gas-phase dissociative ionization e⁻ + Ni(MeCp)(OH) → Ni(OH) + MeCp⁺ + 2 e⁻; ωB97M-V//ωB97X-D3(BJ) (remark: not checked against measurements; a ground state's spin is unsure); thermochemical onset at 0 K 11.37 eV
the fourth transition state in the aqueous cleavage of the Si-Ge bond of SiH(GeH3)F-GeH3 (a cluster model of SiGe) by F⁻, 3 further explicit waters, etchant at 1 mol/L, associative path; at this point: H transfer; ωB97M-V/SMD//B3LYP-D4; intrinsic atomic orbital partial charge on the central silicon atom 1.33 e; IAO charge on the leaving Ge -0.15 e
amorphous InGaZnO4, O atom (bonded to 2 In, 1 Ga and 1 Zn; 2.81 Å from the defect) at an O vacancy holding two H (charge +2; as one H on metal and a hydroxyl; the missing O was bonded to 2 In and 1 Zn; nearest metals In at 2.0 Å, In at 2.3 Å, Zn at 2.7 Å, Ga at 3.4 Å and Ga at 3.6 Å); HSE06 on r2SCAN geometries (remark: such values missed their lab check; a learned potential made the glass; the structure isn't a minimum in HSE06); ¹⁷O quadrupolar coupling constant C_Q 3.35 MHz
amorphous In-Ga-Zn oxide (In:Ga:Zn = 5:1:3), In atom (bonded to 6 O; 3.87 Å from the defect) at interstitial H (charge -1; as a hydroxyl; nearest metals Zn at 2.4 Å, Zn at 2.4 Å, In at 2.7 Å, In at 2.7 Å and Ga at 2.7 Å); HSE06 on r2SCAN geometries (remark: such values missed their lab check, which had only other elements; a learned potential made the glass; it may ionize in a larger cell; metals trap two of the electrons, and in HSE06 such forms are almost never as stable as charge +1; the sign means little, as η is near 1); nuclear quadrupole interaction constant C_Q(¹¹⁵In) -100 MHz
the Al adatom on Al/Hf-terminated CrB-type HfAl(001), ideal cut; RPBE + transition-state theory with r2SCAN vibrations (remark: the same calculation in r2SCAN missed its lab check on pure metals' adatoms; uses lower magnetic states in which it wasn't relaxed; this ideal face wouldn't be stable in equilibrium); decimal logarithm of the defect diffusivity in cm²/s for surface migration along [100] at 300 °C -5.9
pristine Ru(0001), tricarbonyl(trimethylenemethane)ruthenium adsorbed on a full inhibitor layer of bis(dimethylamino)dimethylsilane (bound by SiMe2(NMe2)2 → SiC6H17N2* + ½ H2; 1.9 per nm²), less one molecule per cell,, 1.57 nm² surface unit cell; optB88-vdW//r2SCAN+rVV10 (remark: not checked against measurements); ΔE_ads for the molecularly adsorbed state (negative = stable) -2.50 eV
hydroxylated monoclinic HfO2(-111), with 2.3 terminal OH and 2.3 bridging OH per nm², reaction O-H* + Hf(MeCp)2Me(OMe) → O-Hf(MeCp)2(OMe)* + CH4 (first ligand exchange), 1.31 nm² cell; rev-vdW-DF2//r2SCAN+rVV10 (remark: not checked against measurements); E_ads before reaction (negative = bound) -1.10 eV; energy change from the separated reactants to the separated products, at the energetically preferred site found -2.95 eV
gas-phase reaction BF3(NH2Me) → BF3 + MeNH2; a collision-limit estimate on CCSD(T)//PBE0-D3(BJ) (remark: not checked against measurements); log10 of an upper bound on the high-pressure rate constant in s⁻¹ at 200 °C 6.6; log10 of an upper bound on the high-pressure rate constant in s⁻¹ at 300 °C 8.6; log10 of an upper bound on the high-pressure rate constant in s⁻¹ at 400 °C 10.0
bare W(110), ordered monolayer of the carboxylic acid C13H10O2 (R-COOH → RCOO* + ½ H2, R = biphenyl-4-yl), 4.72 molecules per nm², 2 per cell; rev-vdW-DF2 (remark: this kind of calculation missed its lab check; such tilts were far too large); mean tilt angle θ of the tails relative to the surface normal 0.5 °
AlAs, P on the Al site, charge state +2, free-carrier scattering neglected; HSE06 (partly with r2SCAN force constants) + T-matrix and Boltzmann transport (remark: the same calculation in r2SCAN missed its lab check on dopants that give free carriers; the defect's scattering is probably a little low); lattice contribution to the thermal conductivity at 300 K with 1 × 10¹⁷ defects per cm³ 100 W/(m K); phonon thermal conductivity at 300 K and a defect density of 1 × 10¹⁸ cm⁻³ 99.0 W/(m K); phonon thermal conductivity at 300 K and a defect density of 1 × 10¹⁹ cm⁻³ 91.0 W/(m K); κ_ph (T = 300 K, N_def = 1 × 10²⁰ cm⁻³) 59.4 W/(m K); 300 K lattice thermal conductivity at a defect density of 1E21 cm-3 26.2 W/(m K)
reaction step from Zn(C₂H₅)₂* and MoO₂F₂* to Zn(C₂H₅)₂F* and MoO₂F* on the Mo(110) facet; harmonic transition-state theory on rev-vdW-DF2 (remark: this method missed its lab check on barriers; a bond is so stretched that an adsorbate may be little more than its pieces; a lower path, on which other bonds change too, may exist; only an estimate, as no saddle converged); log10 of the reverse rate constant in s⁻¹ at 300 °C, per site at unit coverages 6.5
gas-phase reaction Al(CH2CHCH2)(CH3)2 → Al(CH3) + CH3CH2CHCH2; transition-state theory on CCSD(T)//PBE0-D3(BJ) with Lindemann falloff (remark: the same calculation in ωB97M-V missed its lab check on main-group rates); log10 k(T, p) in s⁻¹ for T = 300 °C, p = 100 Pa, bath gas N₂ -11.0
Mn at the coincidence interface of Cu(111) with bcc Ta(110), Cu site, d = 3.2 Å from interface, 0.78 nm²/solute atom, surface cells 14:10, twist θ = 10.2°, ε(Ta) = 3.1% and -2.7%; DFT (r2SCAN) (remark: not checked against measurements; an idealized interface, with no sites tried inside the Ta); impurity segregation energy with respect to the substitutional position in bulk Cu (negative = attractive) -0.09 eV
2-atom Mo cluster on the Rh(111) surface, most stable configuration found, no reaction with the surface; DFT (PBEsol) (remark: the same calculation in r2SCAN+rVV10 missed its lab check); −E_form per atom of the adsorbed cluster, relative to isolated adatoms (positive = stable) 0.01 eV; adatom detachment energy (one atom, final state an isolated adatom) 0.01 eV; per-atom energy with the bulk metal as zero 1.45 eV; cluster binding energy per atom with respect to atoms in vacuum (> 0 if bound) 5.67 eV
Ge(100)-(2×1), with one OH and one H on each dimer, and every OH on the same side of the row, C atom (in C6H18HfN3; bonded to 3 H and N; one of 6 alike) of the adsorbed product of the step O-H* + Hf(NMe2)4 → O-Hf(NMe2)3* + HNMe2, coverage 0.78 per nm²; HSE06 ΔSCF on r2SCAN+rVV10 geometries (remark: its lab check passed, but had no case like this; the product may have lower forms); C 1s BE (vs. E_vac of the adsorbate-free surface, one-point calibration to experiment) 290.29 eV
gas-phase dissociative electron attachment e⁻ + IrMeF → IrF⁻ + CH3; CCSD(T)//ωB97X-D3(BJ) (remark: not checked against measurements; a ground state's spin is unsure); thermochemical onset at 0 K 1.00 eV
Gd-doped polar orthorhombic Hf₀.₅Zr₀.₅O₂ (Pca2₁) with Gd on 6.25% of cation sites and charge-compensating vacancies on 1.56% of O sites, epitaxially strained to the (001) plane of the polar phase at -2% biaxial strain, in its own lowest-energy orientation, single Hf₁₅Zr₁₅Gd₂O₆₃ SQS; HSE06 on r2SCAN+rVV10 geometries (remark: not checked against measurements); relative energy with respect to the ferroelectric Pca2_1 film -27.4 meV per formula unit
β-Si₃N₄, interstitial Au, charge -2, spin 1/2, about Cs symmetry, nucleus: Si with 4 N at 1.78 to 1.89 Å and 1 Si at 2.47 Å, with the most spin, mean of 2 alike; r2SCAN on HSE06 geometries (remark: this charge is never the stable one; the isotropic part lacks core polarization); isotropic part of the ²⁹Si hyperfine tensor -214 MHz; anisotropic part b of the silicon-29 hyperfine interaction (where A∥ = a + 2b) -24.0 MHz
Yb-doped polar orthorhombic HfO₂ (Pca2₁) with Yb on 6.25% of cation sites and charge-compensating vacancies on 1.56% of O sites, fully relaxed, one Hf₃₀Yb₂O₆₃ special quasirandom structure (SQS), single-domain, x_1 along the long axis and x_3 along P, with P referenced to fluorite; DFT (PBEsol) (remark: not checked against measurements); elastic stiffness coefficient c44 (Voigt notation) 85 GPa; elastic stiffness coefficient c55 (Voigt notation) 82 GPa; elastic stiffness coefficient c66 (Voigt notation) 119 GPa
BCl₃(ads) on freestanding ML-WSe₂, undissociated, 0.66 molecules/nm²; r2SCAN+rVV10; net atoms-in-molecules (Bader) charge on the adsorbate -0.02 e; vacuum level shift upon adsorption 0.00 eV
the first transition state in the aqueous cleavage of the In-As bond of In(OH)2(H2O)-AsH2 (a cluster model of InAs) by H2SO4, 3 further explicit waters, etchant at 1 mol/L, its parts already together, a path on which the metal first binds the new group; at this point: In-O forms; ωB97M-V/SMD//B3LYP-D4 (remark: a structure keeps a stray imaginary mode); Wiberg bond index of the In–As bond to the leaving group 1.05; intrinsic atomic orbital partial charge on the central indium atom 1.29 e; IAO charge on the leaving As -0.04 e; WBI of the forming In–O bond 0.11
gas-phase reaction TiF4(CO) → TiF4 + CO; PBE0-D3(BJ); Ti-C bond distance to the departing ligand in the reactant complex 2.732 angstrom; sum of Wiberg-Mayer bond orders to the leaving ligand 0.15; relaxed force constant of the bond that breaks 10 N/m; total Bader charge of the departing ligand in the reactant complex 0.04 e; unrelaxed electronic dissociation energy 26 kJ/mol
In-Zn-O in the amorphous phase (In:Zn at. ratio 1:3), O atom (bonded to 4 Zn; 3.49 Å from the defect) at an O vacancy holding one H (charge +1; as H on metal; the missing O was bonded to 4 Zn; nearest metals Zn at 1.7 Å, Zn at 2.0 Å, Zn at 2.4 Å, Zn at 2.6 Å and Zn at 3.4 Å); HSE06 on r2SCAN geometries (remark: such values missed their lab check; a learned potential made the glass; includes a lasting rearrangement of the glass; the sign means little, as η is near 1); ¹⁷O quadrupolar coupling constant C_Q -2.81 MHz
amorphous oxide with a metal composition of In:Ga:Zn = 2:1:2, Ga atom (bonded to 4 O; 3.93 Å from the defect) at an O vacancy holding one H (charge -1; as H on metal; the missing O was bonded to 2 In and 2 Zn; nearest metals Zn at 2.0 Å, In at 2.1 Å, In at 2.3 Å, Zn at 2.4 Å and Ga at 2.7 Å); DFT (r2SCAN) (remark: not checked against measurements; a learned potential made the glass; it may ionize in a larger cell; metals trap two of the electrons, and in HSE06 such forms are almost never as stable as charge +1; without the cell's charged background, about 0.2 eV higher per unit of positive charge; with the core hole its sign may differ); Ga 1s binding energy shift without final-state effects, relative to the Ga average in the defect-free film 0.09 eV; ΔE_B(Ga 1s, initial state) with respect to the same site in the defect-free cell 0.17 eV
α-quartz SiO2 in P3221, C on Si's site next to N on O's site, charge 0, C1 symmetry, atom: the defect's C, with 3 O and 1 N as neighbours; DFT (r2SCAN); ω_E (stiffest axis, all other atoms clamped) 976 cm-1; Einstein-oscillator wavenumber ν̃_E for one atom vibrating along its second-stiffest axis in an otherwise rigid lattice 920 cm-1; Einstein wavenumber along the softest principal axis (all other atoms fixed) 849 cm-1
pair of neutral V and La atoms in vacuum, lowest potential curve found, separated-atom asymptote set to zero; scalar-relativistic PBE0 (remark: not checked against measurements); E_int at R = 2.2 Å -1.587 eV
Si in Fd3̄m, ordered alloy with B substituting for 1 of 32 Si atoms, neutral Si₃₁B supercell, space group I4̄3m, (111)[112̄] shear, all other stress components relaxed; RPBE; true shear stress at a shear strain of 21% 7.42 GPa; true shear stress at a shear strain of 24.5% 7.61 GPa; true shear stress at a shear strain of 28% 7.87 GPa; true shear stress at a shear strain of 29.9% 7.95 GPa; true shear stress at a shear strain of 31.5% 7.90 GPa; true shear stress at a shear strain of 33.2% 7.72 GPa
splitting of SiI₃OH* into SiI₃* and OH* on the tetragonal WSi₂(112) surface with silicon as the outermost layer; rev-vdW-DF2 (remark: this method missed its lab check; a lower path, on which other bonds change too, may exist; only an estimate, as no saddle converged; further bonds break past the saddle); forward activation barrier from the adsorbed reactant 0.31 eV; energy of the activated complex relative to the reactant in the gas phase -0.51 eV
gas-phase dissociation Cu(acac)(PF3) → Cu(acac) + PF3, acac: acetylacetonato; ωB97M-V//ωB97X-D3(BJ) (remark: not checked against measurements); BDE(0 K) 1.32 eV
Ta replacing Co at the Σ11 (113)[11̄0] STGB in fluorite-structure CoSi₂, most open Co substitutional site, solute coverage 1/0.94 nm⁻²; DFT (r2SCAN) (remark: not checked against measurements); energy of the segregated solute minus that of the solute on a substitutional site in bulk CoSi₂ -1.72 eV
low-k organosilicate glass (SiCOH) with a 2:3 CH3:Si ratio (Si₂₇C₁₈O₄₅H₅₄ supercell), reaction Si-CH3 + H2O → Si-OH + CH4 of one molecule with one Si-CH3 bond, for one 1.83 Å Si–C bond selected for low transition-state energy, attacked Si coordinated by 3 O and 1 C, leaving C by 3 H and 1 Si, at 111°, 111° and 111° to the breaking bond; rev-vdW-DF2 on r2SCAN+rVV10 geometries (remark: barely checked against measurements; the glass is a bond-switching model; probably about 0.2 eV too low, to judge by coupled cluster on molecules); ΔE‡ (relative to the separated gas molecule and glass) 1.57 eV; transition-state energy above the molecule's lowest state beside the bond 1.86 eV
HCl* dissociation to Cl* and H* on the N/Ti-terminated TiN(100) surface; RPBE//rev-vdW-DF2 (remark: no saddle, as the path falls straight to the products; a reactant or product has no intact minimum); E_max of the proposed path vs. gas-phase reactant 0.10 eV